First-principles data

We ran r²SCAN with HSE06's shift on a-Se₀.₅₁Sb₀.₃₄Ge₀.₁₅ (remark: a learned potential made the glass) and found that its refractive index at a wavelength of 1550 nm is 3.499.
We ran HSE on Al on Ti's site in amorphous TiO2 (mean over sites) (remark: this method missed its lab check; a learned potential made the glass) and found that its vertical charge transition level above the VBM, charge 0 to -1 is 2.83 eV and its 0 → -1 charge transition level below the conduction band bottom, atoms fixed in the relaxed structure of charge state 0 is 1.41 eV.
We ran r²SCAN on interstitial carbon in a-O-Si (33.3 at.% Si, balance O) (site average, E_F − E_V = 0, C reference: graphite) (remark: the same calculation in HSE06 failed its lab check; a learned potential made the glass) and found that its ΔE_f (charge state +2) is 0.41 eV, its ΔE_f (charge state +1) is 2.27 eV, its ΔE_f (charge state 0) is 4.05 eV, its ΔE_f (charge state -1) is 9.07 eV and its ΔE_f (charge state -2) is 15.30 eV.
We ran r²SCAN on a substitutional yttrium impurity at the zirconium site in a-O-Zr-Al (18.2 at.% Zr and 18.2 at.% Al, balance O) (site-averaged, E_F at the VBM, relative to hcp Y and ω-Zr) (remark: the same calculation in HSE06 failed its lab check; a learned potential made the glass) and found that its ΔE_f (charge state 0) is 2.13 eV and its ΔE_f (charge state -1) is 2.37 eV.
When a-Ta₀.₉₅Si₀.₀₅O₂.₄₈ is calculated with r²SCAN+rVV10 (remark: a learned potential made the glass), the mean Born charge of O is -2.45 e, the mean Born charge of Si is 4.15 e and the mean Born charge of Ta is 6.19 e.
When a-Ni₀.₄₅P₀.₂₃Si₀.₁₈Cu₀.₁₄ is calculated with r²SCAN (remark: a learned potential made the glass), the c_v (harmonic, 500 K) is 0.503 J/(g K) and the c_v (harmonic, 600 K) is 0.510 J/(g K).
We ran r²SCAN+rVV10 on amorphous Al47Sr19Hf18La16 oxide (remark: a learned potential made the glass) and found that its volumetric mass density is 5.181 g/cm3, its Young's modulus E is 103.064 GPa, its mean coordination of the cations is 5.523, its average distance between bonded atoms is 2.184 Å and its formation energy per atom (E_form) is -3.438 eV atom⁻¹.
We ran r²SCAN+rVV10 on a-Ti₀.₅Hf₀.₃La₀.₂O₁.₉ (remark: a learned potential made the glass; this method failed its lab check; its conductivities tend to be low) and found that its Allen-Feldman thermal conductivity at room temperature is 0.869 W m⁻¹ K⁻¹ and its D_th at room temperature is 0.350 mm²/s.
We ran r²SCAN+rVV10 on a-In₀.₆₇Hf₀.₁₉Zn₀.₁₄O₁.₅₃ (remark: a learned potential made the glass) and found that its volumetric mass density is 7.328 g/cm3, its Young's modulus E is 116.230 GPa, its mean coordination of the cations is 5.572, its average distance between bonded atoms is 2.129 Å and its formation energy per atom (E_form) is -2.176 eV atom⁻¹.
We ran r²SCAN+rVV10 on a-Si-B-N (27 at.% B and 25 at.% N, balance Si, 2.576 g/cm3) (remark: a learned potential made the glass) and found that its p is 1.3 GPa.
We ran r²SCAN with HSE06's shift on amorphous Ti44Si29Ta27 oxide (remark: a learned potential made the glass) and found that its calculated optical band gap E_g from the Tauc plot is 4.399 eV and its refractive index at a wavelength of 633 nm is 2.021.
We ran r²SCAN+rVV10 on a-Hf₀.₅Lu₀.₅O₁.₇₅ (remark: a learned potential made the glass) and found that its mean Born charge of Hf is 4.77 e, its mean Born charge of Lu is 3.67 e and its mean Born charge of O is -2.42 e.
When amorphous Si56Al36Mg8 oxide is calculated with r²SCAN+rVV10 (remark: a learned potential made the glass; this method failed its lab check; its conductivities tend to be low), the vibrational thermal conductivity at 100 K in the Allen–Feldman model is 0.471 W m⁻¹ K⁻¹, the vibrational thermal conductivity at 150 K in the Allen–Feldman model is 0.679 W m⁻¹ K⁻¹, the vibrational thermal conductivity at 200 K in the Allen–Feldman model is 0.827 W m⁻¹ K⁻¹, the vibrational thermal conductivity at 250 K in the Allen–Feldman model is 0.934 W m⁻¹ K⁻¹, the vibrational thermal conductivity at 400 K in the Allen–Feldman model is 1.12 W m⁻¹ K⁻¹ and the vibrational thermal conductivity at 500 K in the Allen–Feldman model is 1.19 W m⁻¹ K⁻¹.
We ran HSE on interstitial silver in a-O-La (40 at.% La, balance O) (remark: this method missed its lab check; a learned potential made the glass; often inside a band) and found that its site-to-site standard deviation of the vertical transition level (+2 → +3) relative to the valence band maximum is 0.23 eV.
When amorphous SnSiMgOx (Sn:Si:Mg = 66:20:14) is calculated with r²SCAN+rVV10 (remark: a learned potential made the glass), the high-frequency dielectric constant is 3.61 and the static relative permittivity is 11.2.
When amorphous silicon-boron-hydrogen (6 at.% Si, 60 at.% B and 34 at.% H, 1.976 g/cm3) is calculated with r²SCAN+rVV10 (remark: a learned potential made the glass), the amorphous limit of thermal conductivity (Cahill–Pohl) at room temperature is 1.9 W m⁻¹ K⁻¹, the Cahill-Pohl minimum thermal conductivity at high temperature is 3.3 W m⁻¹ K⁻¹, the longitudinal sound velocity is 10.1 km/s and the v_T is 5.86 km/s.